{"compound": "wurtzite ZnO", "space_group": "P63mc", "system": "-2% uniaxial strain along [1-100]", "method": "LDA", "reciprocal of the direction-averaged inverse hole effective mass [m₀]": 0.453, "strain-induced change in total energy [meV/atom]": 1.673, "uniaxial tensile stress (negative in compression) [GPa]": -2.346, "lab value": "unstrained ZnO (wurtzite, P63mc): hole mass 0.59 m_e (single value)"}
{"compound": "defect chalcopyrite CdAl2S4", "space_group": "I-4", "method": "GGA-PBEsol", "remark": "doubtful", "reciprocal of the direction-averaged inverse hole effective mass [m₀]": 1.990}
{"compound": "Ge₂HfO₈Zr", "space_group": "I4̄", "method": "GGA-PBEsol", "remark": "doubtful", "reciprocal of the direction-averaged inverse hole effective mass [m₀]": 1.399}
{"compound": "Mo2S3Se", "space_group": "P3m1", "system": "-3% biaxial strain in the (0001) plane", "method": "PBE+D3(BJ)", "reciprocal of the direction-averaged inverse hole effective mass [m₀]": 1.025, "strain-induced change in total energy [meV/atom]": 29.38, "direction-averaged in-plane stress σ_ip (positive for tension) [GPa]": -8.995}